DFT results

DFT-HSE06 predicts that C substituting for O in α-cristobalite SiO2 in P41212 (12.5% C) has a c of 7.298 Å, a mean distance between the dopant and its 2 nearest neighbours of 1.809 Å and an atomic volume change ΔΩ/Ω_0 of 8.418 %.